HSE06 run on free-standing 2H-MoTe2 monolayer with Sn at the Te site (remark: not checked against measurements) finished: formation energy when neutral (from α-Sn and solid Te) = 2.21 eV
HSE06 run on t-phase (P42/nmc) Hf0.5Zr0.5O2 with Ge dopants on 3.12% of cation sites and non-charge-compensating vacancies on 3.12% of O sites, stress-free, one quasi-random Zr16Hf15GeO62 cell (remark: not checked against measurements; the tetragonal cell is distorted, and is tetragonal only on average) finished: orientationally averaged ε∞ = 4.88
HSE06 ΔSCF on r2SCAN+rVV10 geometries run on α-cristobalite SiO2(101) slab with single (Q3) silanols at a coverage of 4.9 nm⁻², B atom (in B2H5; bonded to 4 H and B) of the adsorbed product of the step O-H* + B2H6 → O-B2H5* + H2, coverage 0.61 per nm² (remark: its lab check passed, but had no case like this; the product may have lower forms) finished: B 1s core-level binding energy (CLBE, from the surface's pre-adsorption vacuum level, aligned to one measured peak) = 195.44 eV
B2GP-PLYP-D3(BJ)//ωB97X-D3(BJ) run on gas-phase dissociation MeCpH → C6H7 (SMILES [CH2]C1=CC=CC1) + H, parent molecule: 1-methylcyclopentadiene (remark: not checked against measurements; spin-contaminated) finished: bond dissociation energy D_0 = 3.48 eV
PBEsol on r2SCAN+rVV10 geometries run on ferroelectric Pca2_1 ZrO2(001) film sandwiched between Ag(111) electrodes under short-circuit conditions, 8 cation planes thick, fcc Ag strained to fit the film, abrupt single-domain model, polarization counted from cubic fluorite (remark: the same calculation in HSE06 missed its lab check; the electrode is strained by up to 5.3%) finished: n-type Schottky barrier with polarisation pointing away from the interface = 1.82 eV, Schottky barrier for electrons ΦBn (P toward the contact) = 1.66 eV, hole SBH at the interface on the tail side of the polarization vector = 2.09 eV, hole barrier height for polarization directed toward the interface = 2.25 eV
rev-vdW-DF2 run on reaction Cu(acac)2* → Cu(CH3C(O)CHC(CH2)O)(acac)* + H* on Al-terminated θ-CuAl2(001), acac: acetylacetonate (remark: this method missed its lab check; a bond is so stretched that an adsorbate may be little more than its pieces; it probably has a faster way to split) finished: barrier height from the adsorbed reactant to the transition state = 0.91 eV
HISS run on O vacancy in amorphous In–Ga–O with a cation ratio In:Ga of 1:2, 180-atom sample no. 4 (remark: a learned potential made the glass; not checked against measurements; corrected for the glass's own relaxation) finished: long-range Em from the lowest-energy site in the +2 charge state = 1.58 eV
r2SCAN on r2SCAN+rVV10 geometries run on bare Rh(111) surface, C atom (in C2H6NSi; bonded to 3 H and N; one of 2 alike) of reacted SiH3(NMe2) (split into C2H6NSi (on Rh) and 3 × H (on Rh)), coverage 1.01 per nm² (remark: other products may be lower) finished: Q_Bader of C (ground state) = 0.36 e
HSE06 (partly with r2SCAN force constants) + T-matrix and Boltzmann transport run on zinc-blende AlP (space group No. 216), carbon incorporated on the phosphorus sublattice, charge -1, no free-carrier scattering, 1e20 defects/cm³ (remark: the same calculation in r2SCAN missed its lab check on dopants that give free carriers) finished: κL (300 K, defect mass perturbation only) = 90.5 W/m-K
r2SCAN run on low-density amorphous InGaZnO4 (5.53 g/cm³), O atom (bonded to 3 Ga; 3.27 Å from the defect) at an O vacancy (charge +2; the missing O was bonded to 2 In and 1 Ga; nearest metals In at 2.2 Å, Ga at 2.3 Å, In at 2.4 Å, In at 3.3 Å and Ga at 3.6 Å) (remark: such values missed their lab check; a learned potential made the glass) finished: ¹⁷O NMR quadrupolar coupling parameter C_Q = 4.79 MHz, quadrupolar asymmetry parameter ηQ = 0.07
PBEsol on HSE06 geometries run on Al2O3 on As-terminated In0.5Ga0.5As(001), O on As's site with added H (charge +2; 3.0 Å into the In0.5Ga0.5As from the interface; nearest its centre are H at 0.5 Å, O at 0.5 Å and Ga at 2.1 Å) in a stack (remark: atoms' shifts narrowly missed their lab check; one small model of the interface; the alloy is an ordered stand-in) finished: initial-state As 3d BE with the defect minus that without it, for one atom 4.5 Å from the defect center = 0.33 eV, initial-state As 3d BE with the defect minus that without it, for one atom 4.6 Å from the defect center = 0.45 eV, initial-state As 3d BE with the defect minus that without it, for one atom 4.7 Å from the defect center = 0.43 eV
r2SCAN + dilute-defect thermodynamics run on Al3Ni (space group No. 62), interstitial aluminum, in an open site, not as a dumbbell, lowest such form found (remark: not checked against measurements) finished: E_f^eff (300 °C, stoichiometric) = 2.39 eV, effective defect formation energy E_f,eff from the local Arrhenius slope of concentration at 300 °C, off-stoichiometric with 0.2 at.% excess Al = 2.02 eV, effective defect formation energy E_f,eff from the local Arrhenius slope of concentration at 300 °C, off-stoichiometric with 0.2 at.% excess Ni = 2.67 eV